Computed values

SnS₂, nanosheet by LDA → ionization potential (IP) 6.88 eV
WTe2, sheet by GGA-PBE → ionization potential (IP) 4.62 eV
SnGeBi4Se8, sheet, -1.2% biaxial strain in its plane by LDA (remark: doubtful) → ionization potential (IP) 5.54 eV
VSSe, nanosheet, +1% in-plane biaxial strain by PBE+U (remark: doubtful) → ionization potential (IP) 6.43 eV
VReSe2S2, sheet, -1% uniaxial strain in its plane, at right angles to a shortest lattice vector by GGA-PBEsol (remark: doubtful) → ionization potential (IP) 5.42 eV
BiSbI₆, nanosheet, +1.6% in-plane biaxial strain by HSE → ionization potential (IP) 6.72 eV
Ba2SnGeSe4, sheet, on the lattice of Ba2SnGeS4 by HSE06@PBE (remark: doubtful) → ionization potential (IP) 2.77 eV
PtSSe, sheet by GGA-PBEsol (remark: doubtful) → ionization potential (IP) 5.63 eV
SnZr₂S₆, nanosheet by r²SCAN → ionization potential (IP) 6.99 eV
Bi₂InSbTe₆, nanosheet by r²SCAN (remark: doubtful) → ionization potential (IP) 5.30 eV
CdMnCl4, sheet, +3.6% biaxial strain in its plane by HSE → ionization potential (IP) 7.95 eV
GaTe, nanosheet, in-plane uniaxial ε = +1%, ⊥ shortest lattice translation by PBEsol+D3(BJ) → ionization potential (IP) 5.22 eV
PbBi₂Te₄, nanosheet by MS2 → ionization potential (IP) 5.44 eV
Mo2SeTe3, sheet by GGA-PBE (remark: doubtful) → ionization potential (IP) 5.10 eV
CdI2, sheet, +3% biaxial strain in its plane by r²SCAN → ionization potential (IP) 6.88 eV
As, nanosheet, in-plane uniaxial ε = +2%, ⊥ shortest lattice translation by revTPSS → ionization potential (IP) 4.51 eV
ThTe₂I₂, nanosheet by GGA-PBEsol → ionization potential (IP) 5.47 eV
Ge₃S₄Se₂, nanosheet by GGA-PBEsol (remark: doubtful) → ionization potential (IP) 5.67 eV
HfZrSn₄S₁₂, nanosheet, uniaxial Δa/a_0 = +4% at fixed transverse dimensions, with a the shortest lattice vector by LAK → ionization potential (IP) 7.32 eV
ordered Cd₀.₅Zn₀.₅I₂, nanosheet by HSE → ionization potential (IP) 6.94 eV
SnSc₂Se₄, nanosheet by HSE (remark: doubtful) → ionization potential (IP) 6.26 eV
InCl3, sheet by GGA-PBEsol → ionization potential (IP) 8.14 eV
SnSSe, nanosheet by PBEsol+SOC → ionization potential (IP) 6.14 eV
WSeTe, nanosheet by LDA (remark: doubtful) → ionization potential (IP) 4.72 eV
Hf₂ZrS₆, nanosheet by GGA-PBEsol → ionization potential (IP) 6.33 eV
CdSe, sheet by rSCAN (remark: doubtful) → ionization potential (IP) 5.80 eV
Hf₄P₂TeSe₃Cl₂, nanosheet by GGA-PBE (remark: doubtful) → ionization potential (IP) 5.05 eV
Pd₂TeSeS₂, nanosheet, +2% in-plane biaxial strain by GGA-PBE (remark: doubtful) → ionization potential (IP) 5.27 eV
BiPS₃, nanosheet by PBE+D3(BJ) → ionization potential (IP) 5.57 eV
Sb₂Te₃, nanosheet by PBEsol+D3(BJ) → ionization potential (IP) 4.95 eV
AuCl, nanosheet by PBE+D3 → ionization potential (IP) 5.69 eV
Bi₂Sc₂SeTe₅, nanosheet by GGA-PBEsol (remark: doubtful) → ionization potential (IP) 4.66 eV